Calculations on Te on I's site in Li3YI6 (C2/m) with r2SCAN+rVV10 yield a full width at half maximum (FWHM) of the emission band at room temperature of 0.48 eV and a HR factor of the defect of 32.2. Calculations on the point defect Te$_{I}$ in monoclinic I$_6$LaLi$_3$ (C2/m, #12) with r2SCAN+rVV10 yield a full width at half maximum (FWHM) of the emission band at room temperature of 0.49 eV and a HR factor of the defect of 38.5. Calculations on the point defect In$_{Sn}$ in tetragonal I$_5$Sn$_2$Tl (I4/mcm, #140) with r2SCAN+rVV10 yield a full width at half maximum (FWHM) of the emission band at room temperature of 0.40 eV and a HR factor of the defect of 49.8. With r2SCAN+rVV10, we obtain for the point defect P$_{S}$ in orthorhombic AcS$_3$Y (Pnma, #62) a full width at half maximum (FWHM) of the emission band at room temperature of 0.62 eV and a HR factor of the defect of 53.1.